Computed values

SrRe$_3$OsSi$_2$ (Amm2) by DFT (r2SCAN) → mean atomic volume 17.3 A^3/atom